Computed values

Pu2TlRbCl8 in P2/m by r2SCAN+rVV10 -> conduction-band density-of-states effective mass 22 m₀, CB effective density of states at room temperature 2.5e+21 per cm³, spacing of the two lowest conduction bands in the spin channel of the CBM 0.16 eV, density-of-states mass m_d* for holes 30 m₀, valence-band effective DOS at room temperature 4.1e+21 per cm³, ΔE to next VB (same spin) 0.09 eV
FeGeOSe in P212121 by r2SCAN -> conduction-band density-of-states effective mass 1.3 m₀, CB effective density of states at room temperature 3.7e+19 per cm³, spacing of the two lowest conduction bands in the spin channel of the CBM 0.07 eV, hole effective mass m_h* 3.1 m₀, density-of-states mass m_d* for holes 4.4 m₀, valence-band effective DOS at room temperature 2.3e+20 per cm³